Calculated properties

BaIn4As2 in R-3m
functional: r2SCAN
density of electronic states g(E) within roughly 0.2 eV on either side of the Fermi level: 0.445 states/eV per atom

Co2Pt in Fd-3m, tetrahedral magnetic structure
functional: PBEsol
density of electronic states g(E) within roughly 0.2 eV on either side of the Fermi level: 2.345 states/eV per atom
highest spin moment of any atom: 1.206 μB